Computed values

Sc₂Ni (Fd3̄m) was studied in r2SCAN+rVV10, where its bulk modulus equals 93 GPa.